Simulation summary

DFT (PBEsol) run on Mg4VN4 in P-43m, no spin (remark: doubtful) finished: electronic DOS in a window of about ±0.4 eV centered on the Fermi energy = 0.418 states/eV per atom
PBE+D3 run on BiTe in F-43m, #216 finished: electronic DOS in a window of about ±0.2 eV centered on the Fermi energy = 0.793 states/eV per atom, mean Fermi velocity ⟨v_F⟩ = 6.510 10⁵ m/s, E − E(P-3m1) = 462.5 meV per atom
WC run on MoSnN2 in R-3m, #166, at p = 7.5 GPa finished: calculated bandgap energy = 0.0 eV
DFT (PBE) run on ScBiO2Te in I4mm finished: E_form = -1.8 eV per atom
DFT (PBE) run on ordered W0.5Mo0.5S2, 2D slab, uniaxial strain of +1.5% in the sheet plane, transverse to the shortest primitive vector finished: a-axis length = 3.179 Å, b lattice parameter = 5.611 Å, average nearest-neighbour interatomic distance = 2.418 Å, distance between the outermost atomic planes = 3.121 Å, minimum distance from S to its nearest neighbors = 2.416 Å, longest S–neighbour distance in the first coordination sphere = 2.437 Å
DFT (PBEsol) run on VNbO4 in Pc, #7 finished: min. NN distance for V = 1.929 Å
DFT (PBE) run on CsZnBr3 in P6_3/mmc, #194 (remark: doubtful) finished: m_h* (harmonic average over directions) = 1.062 m0
GW (G₀W₀@PBE) run on RbAuSe in Cmcm, #63 finished: calculated bandgap energy = 2.9 eV